DFT results

Task: estimate the SCAN result for VCl (Fm-3m) (remark: not the ground state).
Answer: calculated band gap Eg 0.00 eV

Q: What does HSE03 give for alpha-V2O5 (Pmmn) (at 0.5 GPa)?
A: The calculated band gap Eg is 2.98 eV.
When V2O5 (Pmmn) at ambient pressure is measured, the band gap is 2.3 eV.

Task: estimate the B3LYP result for cinnabar-type cadmium telluride (+3% biaxial strain in the (10-10) plane) (remark: doubtful: the step to a band edge, which was taken from another method's bands, may not hold here).
Answer: calculated band gap Eg 0.84 eV
Experiment gives unstrained CdTe (zincblende, F-43m) a band gap of 1.43 eV (298 K).

Task: estimate the HSEsol result for aluminum tantalate (AlTaO4) (P-4m2).
Answer: calculated band gap Eg 4.48 eV

Task: estimate the revPBE+D3(BJ) result for InGaSbAs (Cm).
Answer: calculated band gap Eg 0.00 eV

Task: estimate the PBE result for spinel cadmium chromium selenide (-2% uniaxial strain along [111]).
Answer: calculated band gap Eg 0.25 eV
Experiment gives unstrained CdCr2Se4 (spinel, Fd-3m) an optical gap of 1.35 eV (190 K, optical absorption edge).

Task: estimate the LDA result for FePSe3 (R-3) (remark: doubtful).
Answer: calculated band gap Eg 0.00 eV
When FePSe3 (rhombohedral, R-3) is measured, the optical gap is 1.3 eV.

Task: estimate the r2SCAN+rVV10 result for ZrPtSi (Pnma) (+2.25% shear strain between [100] and [001]).
Answer: calculated band gap Eg 0.00 eV